First-principles data

With r²SCAN+rVV10, we obtain for Bi1 Pb3 Pt1 (P4_2/mnm) a mean Bader atomic volume of platinum of 22.3 Å^3, a mean Bader atomic volume of lead of 28.0 Å^3 and a mean Bader atomic volume of bismuth of 28.9 Å^3.
With HSE06, we obtain for Cs3Bi(AsO4)2 (P-3m1) a computed lowest direct bandgap of 4.55 eV, a bandgap calculated with spin–orbit coupling (SOC) of 3.56 eV and a computed smallest direct gap including spin–orbit coupling (SOC) of 4.07 eV.
With r2SCAN, we obtain for Cu1 In12 La4 (Im-3m) an enthalpy of formation of -0.5 eV atom⁻¹.
Calculations on Bi1 In2 O8 W1 (Cmmm) with r2SCAN yield an electric field gradient (EFG) Vzz at bismuth nuclei of -43.0 ×10²¹ V/m², a ηQ(Bi) of 0.41, a magnitude of CQ(Bi) of 439 MHz, a position of the highest-frequency peak in the bismuth NQR spectrum of 72.1 MHz, an electric field gradient (EFG) Vzz at indium nuclei of -7.26 ×10²¹ V/m² and a ηQ(In) of 0.31.
With r²SCAN+rVV10, we obtain for CsCeCdSe3 (Cmcm) a me*[100] of 12 mₑ and an electron effective mass along the c axis of 26 mₑ.
Calculations on Cs2 Mg2 Sn1 Te4 (C2/m) with r²SCAN+rVV10 yield a magnitude of CQ(Mg) of 4.54 MHz, a position of the highest-frequency peak in the magnesium NQR spectrum of 1.28 MHz, an electric field gradient (EFG) Vzz at tin nuclei of 12.1 ×10²¹ V/m² and a ηQ(Sn) of 0.06.
With r2SCAN, we obtain for VNi2Al5 (I4/mmm) a modulus of rigidity (G) of 90.3 GPa, an elastic modulus (E) of 225 GPa, a Poisson's ratio σ of 0.24, a density of 4.76 g/cc, a K of 146 GPa and an A^U of 0.42.
With r²SCAN shifted to the HSE06 gap, we obtain for SrY2Si3O10 (P-1) a direct absorption onset at α = 1 μm⁻¹ of 7.35 eV, a computed absorption edge offset above Eg of 0.53 eV, a direct absorption onset at α = 10 μm⁻¹ of 7.85 eV, a direct absorption coefficient at 589 nm of 0.00 per μm and an ideal solar cell efficiency η (thickness L = 0.5 μm, direct absorption) of 0.0 %.
Calculations on Cd1 Cs4 O12 U3 (Im-3m) with r2SCAN yield a mean Bader atomic volume of cesium of 28.1 Å^3, a mean Bader atomic volume of cadmium of 16.1 Å^3, a mean Bader atomic volume of uranium of 14.3 Å^3 and a mean Bader atomic volume of oxygen of 14.0 Å^3.
Calculations on Ni8 Sc1 (I4/mmm) with r2SCAN yield a resistivity–mean free path product along the worst axis of 10.7 ×10⁻¹⁶ Ω m² and a current spin polarisation P of 35 %.
With r2SCAN, we obtain for H6 Na2 Pt1 (Fm-3m) a mean Bader atomic volume of sodium of 9.2 Å^3, a mean Bader atomic volume of platinum of 21.1 Å^3 and a mean Bader atomic volume of hydrogen of 9.4 Å^3.
With r2SCAN, we obtain for Y2Ag3Zn (Fmmm) a plasma frequency ωp of 4.60 eV, an RMS Fermi velocity of 5.04 ×10⁵ m/s, a product of electrical resistivity ρ and carrier mean free path λ of 12.7 ×10⁻¹⁶ Ω m², a minimum plasma energy ħω_p of 3.93 eV, a maximum Drude plasma frequency of 4.94 eV and a resistivity–mean free path product along the best axis of 11.3 ×10⁻¹⁶ Ω m².
Calculations on Al1 Cu1 Nb1 Ni1 (F-43m) with r2SCAN yield a dNN(Nb–Cu) of 2.60 Å, a dNN(Nb–Ni) of 2.60 Å and a dNN(Ni–Al) of 2.60 Å.
With r2SCAN, we obtain for Ta2Pd (P4/nmm) an enthalpy of formation of -0.3 eV atom⁻¹.
Calculations on Mg1 Rh4 Sc2 Zr1 (R-3m) with r2SCAN yield a modulus of rigidity (G) of 64.8 GPa, an elastic modulus (E) of 170 GPa, a Poisson's ratio σ of 0.31, a density of 7.81 g/cc, a K of 152 GPa and an A^U of 0.01.
Calculations on In4 Mg4 Sr1 (P4_2/nmc) with r2SCAN yield a bandwidth of hyperbolic dispersion of 0.00 eV and a mean imaginary dielectric constant ε₂ due to interband transitions at wavelengths of 800 to 2500 nm of 54.